Computed values

(110) superlattice composed of the perovskites BaTiO₃ and BaZrO₃, 3 and 1 cation planes in turn, stress-free, space group Pmm2; r²SCAN+rVV10 (remark: not checked against measurements); share of O in the valence band edge 0.99; share of Ti in the conduction band edge 0.89; share of Zr in the conduction band edge 0.07
Ruddlesden-Popper Ba4Zr3O10, (001) film at -2% biaxial strain, space group Cmce; r²SCAN+rVV10 (remark: not checked against measurements; the Ruddlesden-Popper cell can't hold tilts that may lower it); share of O in the valence band edge 0.98; share of Zr in the conduction band edge 0.90; share of Ba in the conduction band edge 0.06